crystal  symmetry  system  functional  result
CaAuGa(101)  Pnma  top layer Ca2Au, then Ga  DFT (r2SCAN)  outer atoms move out from slab middle (Ca) 0.00 Å; outer atoms move out from slab middle (Au) -0.30 Å
Ba2GeS4(010)  Pnma  top layer S, then Ba2GeS2  r²SCAN+rVV10  outer atoms move out from slab middle (S) -0.11 Å
HoS  Fm-3m  (100) surface, ending in HoS over HoS  DFT (r2SCAN)  outer atoms move out from slab middle (Ho) -0.20 Å; outer atoms move out from slab middle (S) 0.17 Å
SrInAsO(11-20)  P63mc  top layer SrInAsO, then SrInAsO  DFT (r2SCAN)  outer atoms move out from slab middle (Sr) -0.17 Å; outer atoms move out from slab middle (In) -0.42 Å; outer atoms move out from slab middle (As) 0.45 Å; outer atoms move out from slab middle (O) -0.55 Å
CaGeSiO5(110)  C2/c  top layer O, then Ca  DFT (r2SCAN)  outer atoms move out from slab middle (O) -0.38 Å
CaPdF6(01-12)  R-3  top layer F, then 2 F  DFT (r2SCAN)  outer atoms move out from slab middle (F) 0.01 Å
CuAu-ordered GaAlN2(001)  -  top layer half a layer of Ga, then N  DFT (r2SCAN)  outer atoms move out from slab middle (Ga) -0.51 Å
ZnVSF5(100)  P-1  top layer half a layer of F, then half a layer of F, half a layer of V, half a layer of F, F, half a layer of F and S  DFT (r2SCAN)  outer atoms move out from slab middle (F) -0.15 Å